Calculated properties

| formula | case | theory | remark | reactive adsorption energy from the gas (negative if exothermic) [eV] |
|---|---|---|---|---|
| silylating agent trimethylchlorosilane adsorbed on unpassivated rhodium (111) | coverage 1.01 per nm², reacted: split into SiC2H6 (on Rh), CH3 (on Rh) and Cl (on Rh), 1 Si-C and 1 Si-Cl bonds opened | r2SCAN+rVV10 | this method missed its lab check; other products may be lower | -2.03 |
| MeSH adsorbed on W(110), with half a layer of O in threefold hollows (2×1) | coverage 0.88 per nm², reacted: split into CH3S (on W) and H (on W), 1 S-H bond opened | vdW-DF2 | not checked against measurements; other products may be lower | -1.47 |